First-principles data

tetragonal Zr2GeSiO8 (I-4, #82) (uniaxial [110] strain of +2.4%, laterally clamped) was studied in PW91, where its calculated Eg equals 3.57 eV. Within GGA-PBE, monoclinic HgZrTa2O8 (Cm, #8) is found to have a calculated Eg of 1.69 eV.